Calculated properties

formula  space group  theory  result
BaBiPuO₆  P3̄1c, trigonal  r2SCAN+U  Ba 5p electron count per atom (filled states) 5.9; Ba 5p-band center vs. VBM (occupied states) -10.37 eV; Bi 6s electron count per atom (filled states) 1.8; Bi 6s-band center vs. VBM (occupied states) -7.14 eV; Bi 6p electron count per atom (filled states) 1.2; Bi 6p-band center vs. VBM (occupied states) -3.35 eV
La2IrPdP2  P-6m2  DFT-r2SCAN  single-crystal elastic constant C11 205 GPa; single-crystal elastic constant C12 127 GPa; single-crystal elastic constant C13 69.8 GPa; single-crystal elastic constant C33 164 GPa; single-crystal elastic constant C44 40.8 GPa
Y₃HfZr₂N₆  C2/m, monoclinic  DFT-r2SCAN  mean Bader effective charge Q_B of Y 1.81 e; mean Bader effective charge Q_B of Hf 2.22 e; mean Bader effective charge Q_B of Zr 2.10 e; mean Bader effective charge Q_B of N -1.97 e
Pd₅PtAl₂  Pbam, orthorhombic  DFT-r2SCAN  imaginary dielectric function ε_2 (interband only) at 0.5 eV 31; imaginary dielectric function ε_2 (interband only) at 0.75 eV 28; imaginary dielectric function ε_2 (interband only) at 1 eV 25; imaginary dielectric function ε_2 (interband only) at 1.25 eV 24; imaginary dielectric function ε_2 (interband only) at 1.5 eV 24; imaginary dielectric function ε_2 (interband only) at 2 eV 32
Sr₅CaSb₄  C2/m, monoclinic  r2SCAN+rVV10 shifted to the HSE06 gap  calculated blueshift of the absorption onset from the bandgap 0.29 eV; absorption threshold for vertical transitions at α = 10 μm⁻¹ 1.95 eV; direct optical absorption coefficient α at λ = 589 nm 17 per μm; ideal solar cell efficiency for a 0.5 μm thick absorber with direct absorption only 11.2 %
K₂MgSiO₄  Pca2₁, orthorhombic  DFT-r2SCAN  r2SCAN gap without SOC 4.90 eV
W₂CuP₃  C2/m, monoclinic  DFT-r2SCAN  W 5d electron count per atom (filled states) 5.2; DOS-weighted average of E − E_F over occupied W 5d states -3.60 eV; Cu 3d electron count per atom (filled states) 9.6; DOS-weighted average of E − E_F over occupied Cu 3d states -4.17 eV; P 3p electron count per atom (filled states) 3.6; DOS-weighted average of E − E_F over occupied P 3p states -4.86 eV
CaMgPt₂Al₂  P3̄m1, trigonal  DFT-r2SCAN  PDOS(E_F) of calcium 3d orbitals per eV per atom of Ca 0.30; PDOS(E_F) of platinum 5d orbitals per eV per atom of Pt 0.22; PDOS(E_F) of aluminum 3p orbitals per eV per atom of Al 0.60